Q: What does r²SCAN+rVV10 give for Ga2ScAlO6 (P1)?
A: The formation enthalpy is -2.82 eV atom⁻¹.

Q: What does DFT-PBEsol give for the (11-20) surface of BaCaF4 (R-3m) (4.1 Å film)?
A: The IP is 6.87 eV.